{"compound": "ordered Cd0.5Hg0.5Se0.5S0.5", "space_group": "No. 160", "system": "(1+1) SL", "method": "DFT (r2SCAN)", "mass per unit volume [g cm⁻³]": 7.982, "mean distance to the closest neighbouring atom [Å]": 2.776, "length of lattice vector a [Å]": 3.963, "unit cell dimension c [Å]": 19.46, "mean bond length at the Se site for 6-fold coordination [Å]": 2.841, "mean bond length at the S site for 6-fold coordination [Å]": 2.770}
{"compound": "ordered Mg0.5Zn0.5SnSb2", "space_group": "No. 82", "system": "(1+1) SL", "method": "hybrid DFT (HSE06)", "mass per unit volume [g cm⁻³]": 5.097, "mean distance to the closest neighbouring atom [Å]": 2.731, "length of lattice vector a [Å]": 6.430, "unit cell dimension c [Å]": 12.83, "mean bond length at the Zn site for 4-fold coordination [Å]": 2.679, "mean bond length at the Mg site for 4-fold coordination [Å]": 2.804}
{"compound": "SrMg2SnGe", "space_group": "No. 107", "system": "(1+1) SL", "method": "DFT (r2SCAN)", "mass per unit volume [g cm⁻³]": 4.241, "mean distance to the closest neighbouring atom [Å]": 2.908, "length of lattice vector a [Å]": 4.640, "unit cell dimension c [Å]": 11.91, "mean bond length at the Sn site for 5-fold coordination [Å]": 2.861, "mean bond length at the Ge site for 5-fold coordination [Å]": 2.754}
{"compound": "Sb3TeS", "space_group": "No. 13", "system": "(2+2) SL", "method": "DFT (r2SCAN)", "mass per unit volume [g cm⁻³]": 5.802, "mean distance to the closest neighbouring atom [Å]": 2.796, "length of lattice vector a [Å]": 10.45, "lattice constant b [Å]": 8.359, "unit cell dimension c [Å]": 7.159, "conventional unit-cell parameter β [degrees]": 106.0}